DFT results

PBE predicts that Au on Pd(100) at +2% strain, at 330 K and 0.05 ML/s has a terrace diffusion barrier E$_{d}$ of 0.633 eV and an energy barrier for descending a step of 0.529 eV.

VASP (PBE) predicts that Pd on Pd(100), at 480 K and 0.1 ML/s has a terrace diffusion barrier E$_{d}$ of 0.737 eV, a log₁₀ of the surface density of islands in 1/cm² of 12.23, a bare area fraction of the seed at θ = 1 ML of 24.0 % and a proportion of atoms substituted into the seed layer by exchange of 0.0 %.